crystal	functional	result
In0.5Al0.5As/In0.5625Ga0.4375As on InP(110)	HSE06 with spin–orbit coupling	electron barrier from In₀.₅Al₀.₅As into In₀.₅₆₂₅Ga₀.₄₃₇₅As -0.528 eV; hole barrier from In₀.₅Al₀.₅As into In₀.₅₆₂₅Ga₀.₄₃₇₅As -0.284 eV; calculated band gap of In₀.₅Al₀.₅As 1.420 eV; calculated band gap of In₀.₅₆₂₅Ga₀.₄₃₇₅As 0.608 eV
β-Ga2O3/β-In0.5Ga1.5O3 on β-In0.25Ga1.75O3(001)	a dielectric-dependent hybrid with spin–orbit coupling	electron barrier from β-Ga₂O₃ into β-In₀.₅Ga₁.₅O₃ -0.237 eV; calculated band gap of β-Ga₂O₃ 4.800 eV; calculated band gap of β-In₀.₅Ga₁.₅O₃ 4.559 eV